Computed values

monoclinic PuYbBa$_2$O$_6$ in C2/m by DFT-r2SCAN → μ_0M_s 0.29 T
monoclinic Au$_4$CuHf in C2/m by DFT-r2SCAN → Hf 5d electron count per atom (filled states) 3.2, hafnium 5d band centre (filled states only, Fermi level at zero) -3.11 eV, Cu 3d electron count per atom (filled states) 9.8, copper 3d band centre (filled states only, Fermi level at zero) -2.25 eV, Au 5d electron count per atom (filled states) 9.6, gold 5d band centre (filled states only, Fermi level at zero) -4.86 eV
tetragonal Ga$_2$Ir$_2$Y in P4/nmm by DFT-r2SCAN → real part ε$_1$ of the complex permittivity for 633 nm light -0.32, imaginary permittivity ε″ at 633 nm 24
orthorhombic ScCuCaSe$_3$ in Cmcm by DFT-r2SCAN → first-neighbor distance r(Cu–Se) 2.40 Å, first-neighbor distance r(Sc–Se) 2.73 Å, first-neighbor distance r(Ca–Se) 2.97 Å